formula	case	method	remark	EIS − E(DB⁰) − E(HCl, gas) [eV]	transition-state energy relative to the isolated neutral dangling bond and gas-phase HCl [eV]	EFS relative to neutral DB + HCl(g) [eV]
dangling bond on an In atom bonded to two P and one O, close to the interface of In-terminated InP(001) with Al2O3	0.4 Å into the InP from interface 2, the lower cation-terminated (001) face of InP against Al2O3, total charge 0, reaction: In• + HCl → In-Cl + H	r2SCAN	one path at one site in one model; the released atom ends up bonded, not free; may include a change elsewhere in the stack; not checked against measurements	0.25	0.44	-1.17